DFT results

compound & case & method & remark & difference in gas-referenced transition-state energy between the covered and clean surfaces (covered − clean) [eV] \\
\hline
formation of Mo* and C$_6$H$_6$* from Mo(C$_6$H$_6$)* on Mo(110) precovered with 10.7 × 10¹⁴ O atoms/cm² & surface cell area 1.12 nm² & r2SCAN+rVV10//rev-vdW-DF2 & the same calculation in rev-vdW-DF2 missed its lab check on clean surfaces' barriers; the layer has a lower arrangement that the search missed; the clean surface was searched harder than the layer; only an estimate, as no saddle converged; it binds differently on the clean surface & 2.66 \\
the reaction Ru(acac)3* → Ru(acac)2* + acac* on Ru(0001) precovered with 5.0 H per nm² & 1.59 nm² cell, acac: acetylacetonate & rev-vdW-DF2 & this method missed its lab check on clean surfaces' barriers; the search may have missed a lower arrangement of the layer; DFT didn't follow the whole path; the clean surface's value is doubtful & 0.17 \\